With HSE06, we obtain for B5N4As [#82] a computed direct gap Eg,dir of 4.614 eV and a harmonic average of the effective mass of holes over crystal directions of 0.571 m_e.

Calculations on MgInGa4S8 [F-43m] (-2% uniaxial strain along [111]) with r2SCAN yield an atomic volume of 19.9 Å³ per atom.

With r2SCAN, we obtain for Ba2CrSbO6 [Fm-3m] a formation energy from the elements of -2.52 eV per atom.

Calculations on Cs3WO3F3 [R3] with PBEsol yield a Voigt–Reuss–Hill shear modulus of 9.21 GPa, a Hill Young's modulus EH of 25.14 GPa, a single-crystal elastic constant C11 of 45.20 GPa, a single-crystal elastic constant C12 of 30.00 GPa and a single-crystal elastic constant C13 of 25.24 GPa.

Calculations on MgLa2Y [#99] ((001)-plane biaxial strain: -1.6%) with SOGGA yield an average DOS within approximately ±0.2 eV of the Fermi level of 1.232 states/eV per atom, an average Fermi velocity of 2.857 10⁵ m/s, an elastic strain energy of 1.195 meV per atom and an average in-plane normal stress (+ tensile, − compressive) of -0.456 GPa.

Calculations on BaSb [#187] with SG4 yield a formation energy from the elements of -0.94 eV per atom.

Calculations on CaMgHgF6 [Imm2] with r2SCAN (remark: without LO-TO splitting) yield a highest phonon wavenumber at q = 0 (without LO–TO splitting) of 414 cm-1.

Calculations on Cs2NaAt3 [#164] with HSE06 yield an atomic volume of 53.7 Å³ per atom.

With PET-OMat-S (machine-learned potential), we obtain for CaZn2AlSi [Imm2] a formation energy from the elements of -0.33 eV per atom.

Calculations on Cd2Be2S3Se [#38] with LDA (remark: doubtful: it includes the strain energy of another functional's geometry) yield a formation energy from the elements of -0.78 eV per atom.

Calculations on AlGeTe2 [#166] (at the lattice parameters of InGeTe2) with PBEsol yield an average DOS within approximately ±0.2 eV of the Fermi level of 0.405 states/eV per atom and an average Fermi velocity of 7.293 10⁵ m/s.

Calculations on BaSe3 (barium triselenide) [#63] with HSE12s yield an effective mass of electrons of 0.34 m_e.

Calculations on Zr2TiAu [#131] with PBEsol yield a formation energy from the elements of -0.35 eV per atom.

Calculations on BaB2HfO6 [#167] with PBEsol yield a Debye temperature ΘD from the average sound velocity of 359.2 K.

With PBEsol, we obtain for InAl4AsSb4 [#160] an atomic volume of 28.9 Å³ per atom.

With N12, we obtain for CaPb2F6 [#71] an effective mass of electrons of 0.79 m_e.